First-principles data

With HISS, we obtain for the (11-20) surface of Ca2SnTe3 (P-3m1) (13.4 Å film) an electron affinity of 2.87 eV.
With optB88-vdW, we obtain for a (0 1 0)-oriented Cd<sub>2</sub>HgTe<sub>3</sub> surface (Cc) (20.7 Å thin film) an electron affinity of 4.60 eV.
With rVV10, we obtain for a sheet of Mg2NiBr6 (C2/m) (1 layer) an electron affinity of 5.42 eV.
Calculations on a (1 1 0)-oriented AgGaOS surface (P2<sub>1</sub>/c) (9.2 Å thin film) with r2SCAN meta-GGA yield an electron affinity of 4.12 eV.